We ran HSE06 on antimony incorporated on the germanium sublattice in platinum germanide Pt2Ge (I4/mmm, #139) (1 out of 8) and found that its D(E) averaged from about 0.4 eV below to about 0.4 eV above EF is 0.225 states/eV per atom.
We ran HSE06 on a neutral Zn vacancy (next to 1 Co, 1 Mg and 12 Zn) in MgCoZn11 (P-1) (26-atom cell) (remark: doubtful: a label or description may not fit the structure that was computed) and found that its D(E) averaged from about 0.4 eV below to about 0.4 eV above EF is 0.245 states/eV per atom.
We ran HSE06+D3(BJ) on lead incorporated on the tin sublattice in tin platinum selenide SnPt4Se10 (P-3m1, #164) (1 out of 4) (remark: doubtful: the average over energy may be far from the value at the Fermi level itself, and can even change the other way) and found that its D(E) averaged from about 0.4 eV below to about 0.4 eV above EF is 0.098 states/eV per atom.
We ran BEEF-vdW on a neutral Si vacancy (site 1 of 3) in La2Pt3GaSi4 (P-4m2) (30-atom cell) and found that its D(E) averaged from about 0.4 eV below to about 0.4 eV above EF is 0.402 states/eV per atom.
When sulfur incorporated on the selenium sublattice (next to 2 Sn and 1 V) in a sheet of vanadium tin selenide VSnSe4 (12.5% S doping) is calculated with r²SCAN, the D(E) averaged from about 0.4 eV below to about 0.4 eV above EF is 0.354 states/eV per atom, the spin polarization around the Fermi energy is 61.55 %, the net spin magnetization integrated over the cell is 2.219 Bohr magnetons and the maximum atom-resolved spin moment is 1.341 Bohr magnetons.
We ran GGA-PBEsol on lanthanum incorporated on the calcium sublattice in intermetallic CaPdCuZn (R3m, #160) (1 out of 8) and found that its D(E) averaged from about 0.4 eV below to about 0.4 eV above EF is 0.422 states/eV per atom.
We ran AM05 on a neutral hydrogen interstitial defect in intermetallic Mg3Au2Zn2 (Cmmm, #65) (supercell size: 28 atoms) (remark: doubtful) and found that its D(E) averaged from about 0.4 eV below to about 0.4 eV above EF is 0.256 states/eV per atom.
We ran WC on intermetallic Mg4Y5Zn (P4/mmm, #123) and found that its D(E) averaged from about 0.4 eV below to about 0.4 eV above EF is 1.040 states/eV per atom.
We ran r²SCAN on neutral silicon on the nickel site in cobalt nickel copper silicide CoNiCuSi (F-43m, #216) (supercell size: 32 atoms) and found that its D(E) averaged from about 0.4 eV below to about 0.4 eV above EF is 0.416 states/eV per atom, its spin polarization around the Fermi energy is -16.03 %, its net spin magnetization integrated over the cell is 9.834 Bohr magnetons and its maximum atom-resolved spin moment is 1.280 Bohr magnetons.
When the neutral zirconium vacancy in intermetallic ScZr2Zn3 (P4/mmm, #123) (supercell size: 24 atoms) is calculated with HISS, the D(E) averaged from about 0.4 eV below to about 0.4 eV above EF is 0.541 states/eV per atom.
We ran GGA-PBEsol on the vanadium arsenide V5As3 (C2/c, #15) and found that its D(E) averaged from about 0.4 eV below to about 0.4 eV above EF is 0.764 states/eV per atom.
When neutral tin on the silver site in silver tin selenide Ag3SnSe3 (R-3, #148) (supercell size: 28 atoms) is calculated with GGA-PBEsol, the D(E) averaged from about 0.4 eV below to about 0.4 eV above EF is 0.210 states/eV per atom.